DFT results

## Rb3InAs2 (space group R-3m), element: In
r2SCAN+rVV10 results
principal EFG component V$_{zz}$ at In: -35.59 10²¹ V/m²
EFG asymmetry parameter η at In: 0.00
magnitude of e²qQ/h for ¹¹⁵In: 664.44 MHz
highest ν$_{NQR}$ of ¹¹⁵In: 110.74 MHz